First-principles data

a-InGaZnO4 (low density, 4.75 g/cc), O atom (bonded to 1 In and 2 Ga; 3.51 Å from the defect) at interstitial H (charge -1; as H on metal; nearest metals Zn at 1.7 Å, In at 2.1 Å, Zn at 2.9 Å, In at 2.9 Å and Ga at 3.3 Å) | LAK on r2SCAN geometries (remark: such values missed their lab check; a learned potential made the glass; usually not the lowest form at this charge) | C_Q(¹⁷O) 5.11 MHz